{"formula": "K₃ClF₂", "sg": "Immm", "xc": "r2SCAN+rVV10", "nearest neighbours (K–F) [Å]": 2.52, "nearest neighbours (K–Cl) [Å]": 3.27}